Simulation summary

ωB97M-V/SMD//B3LYP-D4 with 12 explicit outer waters predicts that [Bi(SO4)2(H2O)6]⁻ dissolved in water (dodecahedral, singlet, ligand bound by 2 sulfuryl O; ligand, in any protonation state: sulfate) has a total intrinsic atomic orbital charge on the outer waters of -0.08 e.

ωB97M-V/SMD//B3LYP-D4 with 12 explicit outer waters gives [Sc(C6H4O2)(H2O)4]⁺(aq) (octahedral, singlet, ligand bound by 2 phenolic O; ligand, in any protonation state: catecholate) a total intrinsic atomic orbital charge on the outer waters of 0.38 e.

ωB97M-V/SMD//B3LYP-D4 with 12 explicit outer waters predicts that [Ti(C2H4NO2)(OH)(H2O)3]²⁺ in aqueous solution (octahedral, singlet, ligand bound by 1 O on N and 1 carbonyl O, protonated at amide N; ligand, in any protonation state: acetohydroxamate) has a total intrinsic atomic orbital charge on the outer waters of 0.75 e.

ωB97M-V/SMD//B3LYP-D4 with 12 explicit outer waters predicts that [Hf(C4H3O5)(OH)3]²⁻ dissolved in water (octahedral, singlet, ligand bound by 1 alcohol O and 2 carboxyl O; ligand, in any protonation state: L-malate) has a total intrinsic atomic orbital charge on the outer waters of -0.59 e.

ωB97M-V/SMD//B3LYP-D4 with 12 explicit outer waters gives aqueous [Sr(C5H7O2)(OH)(H2O)5] (dodecahedral, singlet, ligand bound by 2 carbonyl O; ligand, in any protonation state: acetylacetonate) a total intrinsic atomic orbital charge on the outer waters of -0.13 e.

ωB97M-V/SMD//B3LYP-D4 with 12 explicit outer waters gives [Co(C3H2O4)2(H2O)2]⁻ dissolved in water (octahedral, singlet, ligand bound by 4 carboxyl O; ligand, in any protonation state: malonate) a total intrinsic atomic orbital charge on the outer waters of -0.19 e.